DFT results

CsCrAs$_{2}$S$_{7}$ [C2] / SevenNet-l3i5 (machine-learned potential) (remark: not the ground state) / energy of formation: -0.41 eV per atom
strontium magnesium tin selenide SrMgSn$_{2}$Se$_{4}$ [Imma], Imma ordering, 62% unlike pairs / DFT-r2SCAN / energy of formation: -1.09 eV per atom
CdS [P42/mnm] / DFT-r2SCAN / energy of formation: -0.76 eV per atom [measured: CdS (α, wurtzite, P63mc): formation enthalpy = -34.5 kcal/mol (298 K)]
Pt3Fe2Co [Pmm2] / PET-OMat-S (machine-learned potential) / energy of formation: -0.11 eV per atom
Au$_{7}$AgCuSn$_{3}$ intermetallic [Imm2] / DFT-HSE06 (remark: doubtful: it includes the strain energy of another functional's geometry) / energy of formation: -0.03 eV per atom
tin bismuth sulfide SnBiS [C2/m] / rev-vdW-DF2 / energy of formation: -0.20 eV per atom
Zr4Pt4SiGe3 [Pm] / BLYP (remark: doubtful: it includes the strain energy of another functional's geometry) / energy of formation: -0.84 eV per atom
Cu2ZnGeSTe3 [Amm2] / DFT-PBEsol / energy of formation: -0.18 eV per atom
Ti$_{2}$NbCu$_{3}$ intermetallic [Amm2] / DFT-r2SCAN (remark: doubtful: it includes the strain energy of another functional's geometry) / energy of formation: 0.11 eV per atom
Pb$_{3}$HgSe$_{2}$Te$_{2}$ [Amm2] / AM05 (remark: doubtful: it includes the strain energy of another functional's geometry) / energy of formation: -0.39 eV per atom
SrNbPO2 [P4/mmm] / DFT-HSE06 (remark: doubtful: it includes the strain energy of another functional's geometry) / energy of formation: -2.00 eV per atom
Ga2AlSb2P [Imm2] / SCAN+rVV10 / energy of formation: -0.25 eV per atom
LiNbN2 [R-3m] / PET-OMAD-S (machine-learned potential) / energy of formation: -0.85 eV per atom
calcium silver phosphide CaAg$_{4}$P$_{2}$ [R$\bar{3}$m] / PET-MAD-S 1.6 (machine-learned potential) / energy of formation: -0.32 eV per atom
Cd$_{5}$Be$_{2}$STe$_{6}$ [Cm] / DFT-r2SCAN / energy of formation: -0.55 eV per atom
titanium chromium nitride Ti$_{4}$CrN$_{5}$ [R$\bar{3}$m] / BEEF-vdW / energy of formation: -1.41 eV per atom
titanium chromium ruthenium carbide TiCr$_{2}$RuC$_{2}$ [P6$_{3}$/mmc] / PET-OMat-S (machine-learned potential) / energy of formation: -0.30 eV per atom
Ti$_{2}$TaCo intermetallic [Ama2] / DFT (LDA) (remark: doubtful: it includes the strain energy of another functional's geometry) / energy of formation: -0.17 eV per atom
cobalt nickel zinc oxide CoNiZnO$_{4}$ [Imma] / DFT-PBEsol / energy of formation: -1.19 eV per atom
calcium lead selenide Ca$_{3}$PbSe$_{4}$ [Imma] / WC (remark: doubtful: it includes the strain energy of another functional's geometry) / energy of formation: -1.76 eV per atom
ZnSnBi$_{2}$ intermetallic [P4/mmm] / DFT-HSE06 (remark: doubtful: it includes the strain energy of another functional's geometry) / energy of formation: 0.20 eV per atom
KCd2Hg2Sb3 [R-3m] / DFT-r2SCAN / energy of formation: -0.18 eV per atom
calcium lanthanum indium sulfide Ca$_{2}$LaInS$_{4}$ [Imma], Imma ordering, 62% unlike pairs / vdW-DF-C09 (remark: doubtful: it includes the strain energy of another functional's geometry) / energy of formation: -1.96 eV per atom
barium niobium antimonide BaNbSb$_{2}$ [R$\bar{3}$m] / OFR2 (remark: doubtful: it includes the strain energy of another functional's geometry) / energy of formation: -0.49 eV per atom
SnPt$_{2}$S$_{3}$Se$_{3}$ [P3m1] / RPA@r²SCAN / energy of formation: -0.42 eV per atom
MgScBi [P4/nmm] / vdW-DF2 / energy of formation: -0.35 eV per atom
In$_{5}$Ga$_{2}$NSb$_{6}$ [R3m] / PET-OMat-S (machine-learned potential) / energy of formation: 0.03 eV per atom
CoCu$_{6}$ intermetallic [R$\bar{3}$m] / DFT-PBEsol / energy of formation: 0.04 eV per atom
Cu5AuAgIn5 [Cm] / DFT-PBEsol / energy of formation: -0.02 eV per atom
Y$_{6}$Co$_{4}$AgAu intermetallic [I4/mmm] / DFT-PBEsol / energy of formation: -0.27 eV per atom
TiWPtCu intermetallic [Pm] / DFT-HSE06 (remark: doubtful: it includes the strain energy of another functional's geometry) / energy of formation: -0.25 eV per atom
VWS3Se [R3m] / r²SCAN+D3(BJ) (remark: doubtful: it includes the strain energy of another functional's geometry) / energy of formation: -0.97 eV per atom